{"compound": "Zr3PtNiZnAl3", "space_group": "P-6, #174", "method": "MACE-MPA-0 (machine-learned potential)", "G_VRH [GPa]": 51.97, "Young's modulus E in the Hill approximation [GPa]": 137.0, "elastic stiffness c11 [GPa]": 180.6, "elastic stiffness c12 [GPa]": 82.20, "elastic stiffness c13 [GPa]": 109.7, "elastic stiffness c33 [GPa]": 168.3}
{"compound": "NbWCo10", "space_group": "P312", "method": "SevenNet-0 (machine-learned potential)", "G_VRH [GPa]": 64.40, "Young's modulus E in the Hill approximation [GPa]": 175.9, "elastic stiffness c11 [GPa]": 318.2, "elastic stiffness c12 [GPa]": 208.8, "elastic stiffness c13 [GPa]": 143.0, "elastic stiffness c33 [GPa]": 339.9}
{"compound": "ordered Cd0.75Hg0.25S0.5Te0.5", "space_group": "Pm, #6", "method": "MACE-MPA-0 (machine-learned potential)", "G_VRH [GPa]": 13.55, "Young's modulus E in the Hill approximation [GPa]": 36.49, "Voigt-Reuss-Hill Poisson ratio ν_VRH": 0.346, "aggregate compressional wave velocity VP [km/s]": 3.191, "isotropic aggregate VS [km/s]": 1.548, "elastic Debye temperature θD [K]": 164.1}
{"compound": "HfCo5", "space_group": "F-43m, #216", "method": "PET-OMat-S (machine-learned potential)", "G_VRH [GPa]": 62.39, "Young's modulus E in the Hill approximation [GPa]": 166.2, "elastic stiffness c11 [GPa]": 235.4, "elastic stiffness c12 [GPa]": 129.8, "elastic stiffness c44 [GPa]": 69.76, "Voigt-Reuss-Hill Poisson ratio ν_VRH": 0.332}
{"compound": "B7As3Sb4", "space_group": "R3, #146", "method": "PET-MAD-S 1.6 (machine-learned potential)", "G_VRH [GPa]": 98.14, "Young's modulus E in the Hill approximation [GPa]": 229.8, "elastic stiffness c11 [GPa]": 258.9, "elastic stiffness c12 [GPa]": 51.37, "elastic stiffness c13 [GPa]": 37.30, "elastic stiffness c33 [GPa]": 277.5}
{"compound": "TiGeO4", "space_group": "Cmmm, #65", "system": "in the unit cell of SnGeO4", "method": "SevenNet-0 (machine-learned potential)", "G_VRH [GPa]": 90.45, "Young's modulus E in the Hill approximation [GPa]": 222.8, "Voigt-Reuss-Hill Poisson ratio ν_VRH": 0.232, "aggregate compressional wave velocity VP [km/s]": 7.520, "isotropic aggregate VS [km/s]": 4.444, "elastic Debye temperature θD [K]": 656.1}
{"compound": "MgSnTe2", "space_group": "P4/nmm, #129", "method": "DFT-PBEsol", "G_VRH [GPa]": 29.96, "Young's modulus E in the Hill approximation [GPa]": 74.41, "elastic stiffness c11 [GPa]": 83.79, "elastic stiffness c12 [GPa]": 43.13, "elastic stiffness c13 [GPa]": 14.37, "elastic stiffness c33 [GPa]": 121.4}
{"compound": "Sn3ZnTe4", "space_group": "R-3m, #166", "method": "PET-MAD-S 1.6 (machine-learned potential)", "G_VRH [GPa]": 11.53, "Young's modulus E in the Hill approximation [GPa]": 31.66, "elastic stiffness c11 [GPa]": 51.69, "elastic stiffness c12 [GPa]": 39.79, "elastic stiffness c13 [GPa]": 30.55, "elastic stiffness c33 [GPa]": 66.87}
{"compound": "InAl2C", "space_group": "R-3m", "method": "MACE-MPA-0 (machine-learned potential)", "G_VRH [GPa]": 24.36, "Young's modulus E in the Hill approximation [GPa]": 66.21, "elastic stiffness c11 [GPa]": 162.8, "elastic stiffness c12 [GPa]": 45.37, "elastic stiffness c13 [GPa]": 19.42, "elastic stiffness c33 [GPa]": 211.3}
{"compound": "Cd6TiO8", "space_group": "Fm-3m, #225", "method": "SevenNet-0 (machine-learned potential)", "G_VRH [GPa]": 36.88, "Young's modulus E in the Hill approximation [GPa]": 100.8, "elastic stiffness c11 [GPa]": 167.4, "elastic stiffness c12 [GPa]": 104.2, "elastic stiffness c44 [GPa]": 40.87, "Voigt-Reuss-Hill Poisson ratio ν_VRH": 0.366}
{"compound": "Ir2CoNiAl4", "space_group": "P4mm, #99", "method": "PET-OMat-S (machine-learned potential)", "G_VRH [GPa]": 101.9, "Young's modulus E in the Hill approximation [GPa]": 260.1, "elastic stiffness c11 [GPa]": 305.9, "elastic stiffness c12 [GPa]": 133.2, "elastic stiffness c13 [GPa]": 146.6, "elastic stiffness c33 [GPa]": 279.6}
{"compound": "FeRhAl2", "space_group": "P4/mmm, #123", "method": "SevenNet-0 (machine-learned potential)", "G_VRH [GPa]": 53.40, "Young's modulus E in the Hill approximation [GPa]": 143.0, "elastic stiffness c11 [GPa]": 164.9, "elastic stiffness c12 [GPa]": 121.2, "elastic stiffness c13 [GPa]": 142.3, "elastic stiffness c33 [GPa]": 226.3}
{"compound": "Al4AsP3S8Se8", "space_group": "C2, #5", "method": "PET-OMat-S (machine-learned potential)", "G_VRH [GPa]": 13.71, "Young's modulus E in the Hill approximation [GPa]": 32.75, "Voigt-Reuss-Hill Poisson ratio ν_VRH": 0.195, "aggregate compressional wave velocity VP [km/s]": 3.434, "isotropic aggregate VS [km/s]": 2.114, "elastic Debye temperature θD [K]": 233.7}
{"compound": "Zr3WSe6", "space_group": "R-3", "method": "PET-OMat-S (machine-learned potential)", "G_VRH [GPa]": 43.09, "Young's modulus E in the Hill approximation [GPa]": 108.4, "elastic stiffness c11 [GPa]": 114.2, "elastic stiffness c12 [GPa]": 37.82, "elastic stiffness c13 [GPa]": 63.68, "elastic stiffness c33 [GPa]": 117.8}
{"compound": "MnNi5", "space_group": "Cmmm, #65", "method": "PET-OMat-S (machine-learned potential)", "G_VRH [GPa]": 88.60, "Young's modulus E in the Hill approximation [GPa]": 227.4, "Voigt-Reuss-Hill Poisson ratio ν_VRH": 0.283, "aggregate compressional wave velocity VP [km/s]": 5.811, "isotropic aggregate VS [km/s]": 3.194, "elastic Debye temperature θD [K]": 475.1}
{"compound": "Hf6InGaN", "space_group": "P3m1, #156", "method": "PET-OMat-S (machine-learned potential)", "G_VRH [GPa]": 55.77, "Young's modulus E in the Hill approximation [GPa]": 145.2, "elastic stiffness c11 [GPa]": 201.6, "elastic stiffness c12 [GPa]": 90.28, "elastic stiffness c13 [GPa]": 77.94, "elastic stiffness c33 [GPa]": 202.2}